First-principles data

Crystal	Space group	Case	Functional	Energy of the lowest plasmon for the best-conducting or the mean polarisation [eV]
tetragonal BaNi$_{2}$S$_{2}$	I4/mmm, tetragonal	-	r2SCAN, for the best-conducting or the mean polarisation	13.11
ZrAsS	P4/nmm	wavelength: 633, thickness: 10	PBE, for the best-conducting or the mean polarisation	19.10